| Compound | Method | Remark | Result |
|---|---|---|---|
| Al₀.₈₇Zr₀.₁₃O₁.₅₆₅ glass | r2SCAN+rVV10 | a learned potential made the glass | mass density ρ_m 3.573 g/cm³; Young's modulus (Y) 157 GPa; mean number of nearest neighbours around a cation 4.87; average nearest-neighbor bond length 1.869 Å; formation energy E_f -3.29 eV atom⁻¹ |
| In₀.₀₉Ge₀.₃₈Se₀.₅₃ glass | r2SCAN+rVV10 | a learned potential made the glass | mass density ρ_m 4.981 g/cm³; Young's modulus (Y) 30.5 GPa; ⟨CN⟩ 3.15; average nearest-neighbor bond length 2.566 Å; formation energy E_f -0.223 eV atom⁻¹ |
| amorphous In90Sn10 oxide | r2SCAN+rVV10 | a learned potential made the glass | mass density ρ_m 6.857 g/cm³; Young's modulus (Y) 113 GPa; mean number of nearest neighbours around a cation 5.65; average nearest-neighbor bond length 2.149 Å; formation energy E_f -1.78 eV atom⁻¹ |
| amorphous Sn57Ga27Zn16 oxide | r2SCAN+rVV10 | a learned potential made the glass | mass density ρ_m 6.192 g/cm³; Young's modulus (Y) 129 GPa; mean number of nearest neighbours around a cation 5.34; average nearest-neighbor bond length 2.021 Å; formation energy E_f -1.79 eV atom⁻¹ |